Calculated properties

| formula | case | method | remark | result |
|---|---|---|---|---|
| bare CoSi2(111) slab whose topmost trilayer is Si–Co–Si | S atom (in OS; bonded to O, and to Co and Si of the surface) of reacted SOCl2 (split into OS (on Co and Si) and 2 × Cl (on Co and Si)), coverage 0.91 per nm² | RPBE ΔSCF on r2SCAN+rVV10 geometries | its lab check passed, but had no case like this; other products may be lower | S 2p3/2 core-level binding energy relative to E_F (calibrated against one experimental peak) 163.01 eV |
| dehydrated amorphous SiO2 surface exposing strained silicon atoms and bearing 1.4 free OH groups per square nanometer | S atom (bonded to H and C, and to Si of the surface) of intact adsorbed PhSH, coverage 0.69 per nm² | PBEsol ΔSCF on r2SCAN+rVV10 geometries | its lab check passed, but had no case like this; one small patch, and a learned potential made the glass; the surface is metastable, as it has a lower form | BE(S 2p3/2) relative to E_vac of the surface prior to adsorption (single-line experimental calibration) 170.81 eV |
| pristine NiAl(110) | S atom (bonded to 2 Ni and 2 Al of the surface) of reacted COS (split into CO (on Ni) and S (on Al and Ni)), coverage 1.08 per nm² | r2SCAN ΔSCF on r2SCAN+rVV10 geometries | its lab check passed, but had no case like this; other products may be lower | S 2p3/2 core-level binding energy relative to E_F (calibrated against one experimental peak) 161.43 eV |
| hydroxylated monoclinic HfO2(-111), with 2.3 terminal OH and 2.3 bridging OH per nm² | S atom (bonded to H and C, and to Hf of the surface; donating an H bond to O) of intact adsorbed EtSH, coverage 0.76 per nm² | PBEsol ΔSCF on r2SCAN+rVV10 geometries | its lab check passed, but had no case like this | BE(S 2p3/2) relative to E_vac of the surface prior to adsorption (single-line experimental calibration) 168.16 eV |
| W(110) (clean surface) | S atom (in FS; bonded to F, and to 3 W of the surface) of reacted SF6 (split into FS (on W) and 5 × F (on W)), coverage 0.88 per nm² | r2SCAN ΔSCF on r2SCAN+rVV10 geometries | its lab check passed, but had no case like this; other products may be lower | S 2p3/2 core-level binding energy relative to E_F (calibrated against one experimental peak) 162.71 eV |
| bare Rh(111) | S atom (in OS; bonded to O, and to 3 Rh of the surface) of reacted SOCl2 (split into OS (on Rh) and 2 × Cl (on Rh)), coverage 1.01 per nm² | PBEsol ΔSCF on r2SCAN+rVV10 geometries | other products may be lower | S 2p3/2 core-level binding energy relative to E_F (calibrated against one experimental peak) 163.98 eV |
| clean NiSi(010) slab (Miller indices referred to the Pnma cell with b shortest) | S atom (bonded to 2 Si and Ni of the surface) of adsorbed atomic S, coverage 0.89 per nm² | RPBE ΔSCF on r2SCAN+rVV10 geometries | its lab check passed, but had no case like this; the thin slab distorts; the surface is metastable, as it has a lower form; a bond of the surface opens | S 2p3/2 core-level binding energy relative to E_F (calibrated against one experimental peak) 161.81 eV |
| Mo(110) with one threefold-site O atom per two top-layer Mo atoms (2×1 periodicity) | S atom (in C2H5S; bonded to C, and to 3 Mo of the surface) of reacted EtSH (split into C2H5S (on Mo) and H (on Mo)), coverage 0.89 per nm² | PBEsol ΔSCF on r2SCAN+rVV10 geometries | its lab check passed, but had no case like this; other products may be lower | S 2p3/2 core-level binding energy relative to E_F (calibrated against one experimental peak) 162.39 eV |